Calculated properties

| Formula | Symmetry | Case | Method | Average Al–O bond length over 2 bonds to the defect Al [Å] |
|---|---|---|---|---|
| cubic Y2O3 | Ia-3 | Al on Y's site next to Hf on Y's site, charge -1, C1 symmetry | PBEsol at r²SCAN's lattice | 1.797 |